Computed values

| formula | space group | system | method | result |
|---|---|---|---|---|
| C28H22O2S4 | P21/c | at 2 GPa | r2SCAN+rVV10 | electron effective mass m* 1.77 m₀ |
| CaCdPH | P63mc | +1% (0001) biaxial strain | DD-RSH-CAM | calculated energy band gap 2.03 eV |
| Ag2SiO3 | P212121 | +0.75% (001) biaxial strain | r2SCAN meta-GGA | directional harmonic mean hole mass ⟨1/m_h*⟩⁻¹ 2.041 m₀; strain-induced change in total energy 0.256 meV/atom; avg. in-plane stress (+ = tension) 0.481 GPa |
| BaMgO2 | P4/mmm | - | HISS | calculated minimum direct band gap 3.050 eV; G_VRH 54.56 GPa; Hill-averaged Young's modulus 138.7 GPa; single-crystal elastic constant C11 164.5 GPa; single-crystal elastic constant C12 70.70 GPa; single-crystal elastic constant C13 62.16 GPa |
| 3R-LaCuO2 | - | (10-10) biaxial strain, ε_∥ = +1.6%, ε_⊥ = 0 | DD-r2SCANH+SOC | calculated energy band gap 4.54 eV |
| B-Ta2O5 | - | +0.5% (001) biaxial strain | DFT (PBEsol) | strain-induced change in total energy 0.333 meV/atom; avg. in-plane stress (+ = tension) 1.371 GPa |
| Cu2ZnSiSSe3 | Cc | - | HSE06 hybrid DFT | formation energy per atom -0.58 eV per atom |
| Re3MoO12 | Pmmm | - | MACE-MPA-0 (machine-learned potential) | lowest q = 0 optical phonon frequency ν_opt (minus sign if imaginary) -69.84 cm-1 |